At the PET-OMat-S (machine-learned potential) level, orthorhombic Co3Mn2Ni3 [Pmm2] shows a frequency of the lowest Γ-point optical mode (negative values denote imaginary frequencies) of 136.7 1/cm.
At the GGA-PBEsol level, CdZn3S3Se [P3m1] (on the lattice of MgZn3S3Se) shows a frequency of the lowest Γ-point optical mode (negative values denote imaginary frequencies) of 35.31 1/cm.